At the TM level, hexagonal Ti-Cu-Ag compound TiCuAg [P6/mmm] (remark: doubtful: it includes the strain energy of another functional's geometry) shows a formation energy of 0.07 eV atom⁻¹.